optB86b-vdW gives the (010) face of NiCu2Al2 in Cm, #8 (5.3 Å film) (remark: doubtful) a N(E) within ~0.2 eV of EF of 0.383 states/eV per atom. DFT-PBEsol gives a (10-10) film of Ti3Ni3GeSi2 (about 10 Å thick (on the ordered crystal's own axes), with Sn for the outermost Si) a N(E) within ~0.2 eV of EF of 0.923 states/eV per atom. DFT (LDA) predicts that the (0001) face of V3N2 in R-3c, #167 (7.1 Å film) has a N(E) within ~0.2 eV of EF of 0.910 states/eV per atom. DFT-PBEsol gives YAuSi in P-62m, #189 a N(E) within ~0.2 eV of EF of 0.202 states/eV per atom, an arithmetic mean of the Voigt and Reuss shear moduli of 58.63 GPa, a polycrystalline Young's modulus (Hill) of 150.4 GPa, a C11 of 180.2 GPa, a C12 of 76.28 GPa and a C13 of 84.89 GPa. HISS predicts that the (110) face of Ag4CuIn in P4/mmm, #123 (6.3 Å film) (remark: doubtful) has a N(E) within ~0.2 eV of EF of 0.381 states/eV per atom. rev-vdW-DF2 predicts that the (100) face of TaPd2Cu in I4/mmm, #139 (5.8 Å film) has a N(E) within ~0.2 eV of EF of 1.198 states/eV per atom. DFT-PBEsol predicts that the (10-10) face of Sc2HfZn6 in P6/mmm, #191 (12.9 Å film) has a N(E) within ~0.2 eV of EF of 0.822 states/eV per atom. r²SCAN-L predicts that UPt3 in P63/mmc has a N(E) within ~0.2 eV of EF of 1.043 states/eV per atom, a spin polarization ratio near the Fermi energy of 78.12 % and a largest single-site spin moment (m_max) of 1.751 μ_B. Measurements on UPt3 (P63/mmc) find an ordered moment of 0.02 μB (for U, neutron diffraction). DFT-PBEsol gives the (100) surface of CaRuCuSi2 in I-4m2 (6.0 Å film) a N(E) within ~0.2 eV of EF of 0.494 states/eV per atom. DFT-HSE06 gives the (100) face of SrAu2P in I-4m2, #119 (6.5 Å film) a N(E) within ~0.2 eV of EF of 0.309 states/eV per atom. vdW-DF-cx gives the (010) face of Y3CoTe in P21/m, #11 (7.8 Å film) a N(E) within ~0.2 eV of EF of 0.808 states/eV per atom. r²SCAN+D4+SOC gives BaLaBi in I4/mmm, #139 a N(E) within ~0.2 eV of EF of 1.091 states/eV per atom. DFT-HSE06 predicts that the (001) face of Co8Al in I4/mmm, #139 (5.2 Å film) (remark: doubtful: the cells may be in different spin or electronic states, so their differences needn't come from the stated change) has a N(E) within ~0.2 eV of EF of 0.185 states/eV per atom, a spin polarization ratio near the Fermi energy of 73.20 % and a largest single-site spin moment (m_max) of 2.152 μ_B. DFT-r2SCAN predicts that the (110) face of ScV4Ru5 in P4/mmm, #123 (6.4 Å film) has a N(E) within ~0.2 eV of EF of 0.790 states/eV per atom. DFT-PBEsol gives the (100) face of LaIrPdGa2 in P4/nmm, #129 (6.4 Å film) (remark: doubtful) a N(E) within ~0.2 eV of EF of 0.534 states/eV per atom. r²SCAN-L gives the (100) surface of PtNiSi in P4/nmm (12.4 Å film) a N(E) within ~0.2 eV of EF of 0.327 states/eV per atom.